HSE06 on r2SCAN geometries run on a-InGaZnO4 (cooling rate 270 K/ps), In atom (neighbours O at 2.10, 2.13, 2.19, 2.26 and 2.55 Å; H at 1.78 Å; nearest metal Ga at 3.01 Å; 1.78 Å from the defect) at an O vacancy holding two H (charge 0; as two H on metals; the missing O was bonded to 2 In and 1 Ga; nearest metals Ga at 1.8 Å, In at 2.3 Å, Zn at 2.8 Å, In at 2.9 Å and Zn at 3.5 Å) (remark: such values missed their lab check, which had only other elements; a learned potential made the glass; includes a lasting rearrangement of the glass) finished: ¹¹⁵In C_Q = 368 MHz, electric field gradient asymmetry parameter = 0.85
PBEsol ΔSCF on r2SCAN+rVV10 geometries run on Rh(111) (clean surface), surface Rh atom (bonded to H and 9 Rh; level with the adsorbate-free surface's top heavy atom; one of 7 alike) beside the adsorbed product of the step SiH3* → SiH2* + H* (earlier: SiH4 dissociates at its bond to H), coverage 1.01 per nm² (remark: its lab check passed, but had no case like this; two H had left the Si atom beforehand, which the equation doesn't show; the product may have lower forms) finished: Fermi-referenced Rh 3d5/2 XPS binding energy calibrated to a single measured peak = 306.83 eV, Rh 3d5/2 binding energy shift relative to the substrate peak = -0.38 eV
DFT (PBEsol) run on Si0.5Ge0.5(100)-(2×1), with one H on each dimer atom, band of the symmetric C-H stretch of CH3 bonded to N (6 modes per cell) at the reacting site after the step Si-H* + Hf(NMe2)4 → Si-Hf(NMe2)3* + HNMe2, 1.2 nm² cell (remark: one random arrangement of the alloy; the product may have lower forms) finished: average interatomic distance in the bonds that stretch = 1.112 Å
optB88-vdW//rev-vdW-DF2 run on reaction MoO2(acac)2(g) → Mo(s) + 2 C2H2(g) + 6 CO(g) + 5 H2(g), acac: acetylacetonate (remark: this method missed its lab check, putting depositions too far uphill) finished: ΔEel for the reaction = 15.02 eV, Gibbs reaction energy at 200 °C, all gases at 1 bar each = 5.06 eV, Gibbs reaction energy at 300 °C, all gases at 1 bar each = 3.32 eV, Gibbs reaction energy at 400 °C, all gases at 1 bar each = 1.58 eV